ordered NbTe1.75Se0.25 (Cm, no. 8) / rev-vdW-DF2 / calculated band gap: 0.00 eV
ordered KTa0.5Nb0.5O3 (Cm, no. 8), uniaxial [001] strain of -1% / GW (G0W0@r2SCAN) / calculated band gap: 3.52 eV [expt.: unstrained KTa0.5Nb0.5O3 (alloy): band gap = 3.6 eV]